Simulation summary

rutile GeO2 (P42/mnm) with Ta on 4.17% of the Ge sites (1.5×10²¹ cm⁻³) (periodic array of neutral dopants, at the undoped r2SCAN lattice, no spin-orbit coupling) was studied in HSE06 on r²SCAN geometries (remark: not checked against measurements), where its calculated undoped band-gap energy E_g0 equals 3.720 eV.

Within HSE06 on r²SCAN geometries, MgZnO2 (Pmc21) with 3.12% of the O sites occupied by H (1.3×10²¹ cm⁻³) (ordered alloy, periodic array of neutral dopants, site beside 2 Mg and 2 Zn, at the undoped r2SCAN lattice, site symmetry m, no spin-orbit coupling) (remark: not checked against measurements) is found to have a calculated undoped band-gap energy E_g0 of 3.844 eV.

Tl-doped InP (F-43m, 3.1×10²⁰ cm⁻³, 1.56% of In sites substituted) (without spin-orbit coupling, r2SCAN+rVV10 cell size and shape kept as before doping, periodically spaced neutral dopants) was studied in LAK on r²SCAN geometries (remark: not checked against measurements), where its calculated undoped band-gap energy E_g0 equals 1.599 eV and its calculated HOMO–LUMO gap of the doped supercell over the sampled k-points equals 1.556 eV.

O-doped GaP (F-43m, 3.9×10²⁰ cm⁻³, 1.56% of P sites substituted) (periodic charge-neutral doping, pristine r2SCAN lattice constants, SOC not included) was studied in LAK on r²SCAN geometries (remark: not checked against measurements), where its calculated undoped band-gap energy E_g0 equals 2.251 eV.

Within HSE06 on r²SCAN geometries, S-substituted 4H-SiC (P63mc, 2.78% of C atoms replaced, dopant density 1.3×10²¹ cm⁻³) (dopants neutral and periodically repeated, site with 4 Si nearest neighbours (hexagonal), cell held at the undoped r2SCAN lattice, Wyckoff site symmetry m, SOC off) (remark: not checked against measurements) is found to have a calculated undoped band-gap energy E_g0 of 3.137 eV.

Within HSE06 on r²SCAN geometries, Zn2SnO4 (P4122) doped with 1.5×10^21 cm^-3 Ge on Zn sites (6.25% substitution) (neutral dopant in a periodic supercell, site coordinated by 4 O, undoped r2SCAN lattice parameters, site symmetry 2, without SOC) (remark: not checked against measurements) is found to have a calculated undoped band-gap energy E_g0 of 3.226 eV.

Within HSE06 on r²SCAN geometries, MgZnO2 (Pmc21) with 6.25% of the Zn sites occupied by Zr (1.3×10²¹ cm⁻³) (ordered alloy supercell, periodic charge-neutral doping, pristine r2SCAN lattice constants, SOC not included) (remark: not checked against measurements) is found to have a calculated undoped band-gap energy E_g0 of 3.844 eV and a calculated HOMO–LUMO gap of the doped supercell over the sampled k-points of 1.178 eV.

Within TASK on r²SCAN geometries, H-substituted anatase TiO2 (I41/amd) ([H] = 4.6×10²⁰ cm⁻³, 0.781% of O sites) (periodic charge-neutral doping, pristine r2SCAN lattice constants, SOC not included) (remark: not checked against measurements) is found to have a calculated undoped band-gap energy E_g0 of 2.993 eV.

O-doped AlAs (F-43m, 6.8×10²⁰ cm⁻³, 3.12% of As sites substituted) (neutral dopant in a 3m configuration, repeated periodically, cell clamped at the dopant-free r2SCAN lattice, SO coupling ignored) was studied in r2SCAN meta-GGA (remark: not checked against measurements), where its calculated undoped band-gap energy E_g0 equals 1.807 eV.

γ-InSe:As (R3m) with 2% of Se replaced by As (3.4 × 10^20 cm^-3) (bulk, neutral dopants in a periodic supercell, site with 3 In neighbors below the layer midplane (along z), pristine r2SCAN+rVV10 lattice constants, 3m site symmetry, SOC neglected) was studied in r²SCAN on r²SCAN+rVV10 geometries (remark: not checked against measurements), where its calculated undoped band-gap energy E_g0 equals 0.812 eV.

Within LAK on r²SCAN geometries, wurtzite CdS (P63mc) with Cl on 2.78% of the S sites (5.5×10²⁰ cm⁻³) (periodic array of neutral dopants, at the undoped r2SCAN+rVV10 lattice, no spin-orbit coupling) (remark: not checked against measurements) is found to have a calculated undoped band-gap energy E_g0 of 2.002 eV.

Within r2SCAN meta-GGA, InAlP2 (P-4m2) doped with carbon to 3.4×10²⁰ cm⁻³ (3.12% of the indium sites) (ordered alloy, neutral dopant supercell, cell not relaxed after doping (undoped r2SCAN lattice), m site, no spin-orbit) (remark: not checked against measurements) is found to have a calculated undoped band-gap energy E_g0 of 1.920 eV.